DFT results

Task: estimate the r2SCAN result for Mg2PN3 (space group Cmc21) (-1% uniaxial strain along [001]).
Answer: d_max from P to its first coordination shell 1.687 angstrom and mean transverse strain ε_trans 0.264 %